Simulation summary

At the r2SCAN+rVV10 level, alpha-Tl₂Te₂O₅ shows a bulk over shear modulus of 1.71, a longitudinal sound speed of 2.37 km/s, a transverse sound speed of 1.36 km/s, a mean sound speed of 1.51 km/s, a Debye temperature of 171 K and a minimum lattice thermal conductivity of 0.41 W/(m K).
According to r2SCAN+rVV10, triclinic C₁₂H₂₂Br₂MgN₁₀O₆ (P1̄) has a bulk over shear modulus of 2.92, a longitudinal sound speed of 3.67 km/s, a transverse sound speed of 1.78 km/s, a mean sound speed of 2.00 km/s, a Debye temperature of 275 K and a minimum lattice thermal conductivity of 0.86 W/(m K).
According to r2SCAN, orthorhombic BaMg₂Pd (Cmcm) (remark: metallic, and in good metals electrons carry most of the heat) has a bulk over shear modulus of 1.83, a longitudinal sound speed of 3.57 km/s, a transverse sound speed of 2.01 km/s, a mean sound speed of 2.24 km/s, a Debye temperature of 221 K and a minimum lattice thermal conductivity of 0.46 W/(m K).
According to r2SCAN, hexagonal Hf₄AuC₃ (P6₃/mmc) (remark: metallic, and in good metals electrons carry most of the heat) has a bulk over shear modulus of 1.94, a longitudinal sound speed of 4.91 km/s, a transverse sound speed of 2.71 km/s, a mean sound speed of 3.02 km/s, a Debye temperature of 370 K and a minimum lattice thermal conductivity of 0.97 W/(m K).
According to r2SCAN+rVV10, monoclinic Y₅GaSe₅ (C2/m) (remark: metallic, and in good metals electrons carry most of the heat) has a bulk over shear modulus of 1.52, a longitudinal sound speed of 4.72 km/s, a transverse sound speed of 2.79 km/s, a mean sound speed of 3.09 km/s, a Debye temperature of 310 K and a minimum lattice thermal conductivity of 0.65 W/(m K).
According to r2SCAN, tetragonal CaTi₄O₉ (P4/n) has a bulk over shear modulus of 0.91, a longitudinal sound speed of 5.27 km/s, a transverse sound speed of 3.52 km/s, a mean sound speed of 3.85 km/s, a Debye temperature of 498 K and a minimum lattice thermal conductivity of 1.3 W/(m K).
At the r2SCAN level, monoclinic Pr₃AsS₅Cl₂ (Cc) shows a bulk over shear modulus of 2.33, a longitudinal sound speed of 4.47 km/s, a transverse sound speed of 2.33 km/s, a mean sound speed of 2.61 km/s, a Debye temperature of 267 K and a minimum lattice thermal conductivity of 0.60 W/(m K).
At the r2SCAN level, Tb2Rh3Sn5 (Cmc21) (remark: metallic, and in good metals electrons carry most of the heat) shows a bulk over shear modulus of 2.42, a longitudinal sound speed of 4.21 km/s, a transverse sound speed of 2.17 km/s, a mean sound speed of 2.43 km/s, a Debye temperature of 263 K and a minimum lattice thermal conductivity of 0.63 W/(m K).